scheelite-type LiScF₄ by DFT (r2SCAN) → E_f -3.91 eV/atom
PdBr₃ (C2/m, monoclinic) by optB88-vdW → E_f -0.58 eV/atom